Computed values

Calculations on HfSn₂O₆ (P-31m, no. 162) with PET-MAD-S 1.6+D3(BJ) (machine-learned potential) yield a lowest optical phonon frequency at Γ (imaginary shown as negative) of 100.6 cm^-1.
With DFT-PBEsol, we obtain for HfZrGeN (P-6m2, no. 187) an electronic DOS in a window of about ±0.2 eV centered on the Fermi energy of 0.362 states/eV per atom, a Hill shear modulus of 83.36 GPa, a Young's modulus (Voigt–Reuss–Hill average) of 215.8 GPa, an elastic stiffness c11 of 248.3 GPa, an elastic stiffness c12 of 118.1 GPa and an elastic stiffness c13 of 143.3 GPa.
With MS-PBEl, we obtain for Ta₆PtSn (Pm-3, no. 200) (remark: doubtful: the average over energy may be far from the value at the Fermi level itself, and can even change the other way) an electronic DOS in a window of about ±0.2 eV centered on the Fermi energy of 1.346 states/eV per atom.
Calculations on Zr₂Ti₂GeSi (P4mm, no. 99) (+2% (001) biaxial strain, out-of-plane dimension fixed) with DFT-r2SCAN (remark: without LO-TO splitting) yield a highest Γ-point phonon frequency of 329 cm^-1.
Calculations on K2HSI (P21/m) with DFT-PBEsol yield a lowest optical phonon frequency at Γ (imaginary shown as negative) of 31.62 cm^-1, an average ε_∞ of 2.976 and a direction-averaged n(0) of 1.725.
With DFT-PBEsol, we obtain for Ga₃InNAs₃ (Pmm2, no. 25) an atomic volume of 20.5 Å³ per atom.
Calculations on PbCdSn₂Se₄ (P2/m, no. 10) (+1.5% [100] uniaxial strain, lateral dimensions fixed) with DFT-r2SCAN (remark: without LO-TO splitting) yield a highest Γ-point phonon frequency of 151 cm^-1.
Calculations on La₂In₂TeSe₃ (Pm, no. 6) with optPBE-vdW (remark: doubtful: the gap is so narrow that the bands may be crossed or inverted) yield a theoretical minimum direct band gap of 0.666 eV.